First-principles data

- Mo4W4Nb3, (100)-oriented slab, around 14 Å in thickness, indices relative to the ordered structure's axes, outermost W exchanged for Al: r²SCAN work function 4.58 eV
- SnCsFBr2 in P2_1/m, monoclinic, (010) face, 6.6 Å thick film: r²SCAN surface energy 0.20 J/m²